## AuSe$_{6}$Br$_{2}$ [P-1], Au$_{\mathrm{i}}^{×}$, 27 atoms/cell
r2SCAN+D3(BJ) results
remark: doubtful: the average over energy may be far from the value at the Fermi level itself, and can even change the other way
density of states within about 0.4 eV of the Fermi level: 0.243 states/eV per atom